Compound	Space group	Theory	Remark	Alloy formation enthalpy from the P63/mmc parent compounds Mg2Cu3Ga and Cd2Cu3Ga [meV per atom]
Cd3Cu6Ga2Mg	P3m1, #156	r2SCAN+D4	doubtful: it includes the strain energy of another functional's geometry	-6.453